When the gas-phase ligand exchange Hf(N(CH3)2)3Cp + BH3 → HfH(N(CH3)2)2Cp + BH2N(CH3)2 is calculated with ωB97X-D3(BJ), the length of the newly formed Hf–H bond in the first product is 1.88 Å, the MBO of the newly formed Hf–H bond in product 1 is 0.98, the first product's Hirshfeld charge on hafnium is 0.54 e, the new B–N bond length in the second product is 1.39 Å, the Mayer bond order of the new B-N bond in the second product is 1.45 and the partial atomic charge of boron in the second product (Hirshfeld method) is 0.10 e.